Simulation summary

Calculations on interstitial Ge in 3C-SiC in F-43m (in the lowest form on its migration path) with HSE (remark: not checked against measurements) yield a lowest principal value of the elastic dipole tensor for q = +4, EF = E_VBM (positive = expansive) of 16.7 eV, a middle eigenvalue of the elastic dipole tensor, charge state +4, EF at the valence band maximum (positive for lattice expansion) of 18.0 eV and a largest principal value of the elastic dipole tensor in charge state +4 with the Fermi level at the VBM (positive for lattice expansion) of 18.3 eV.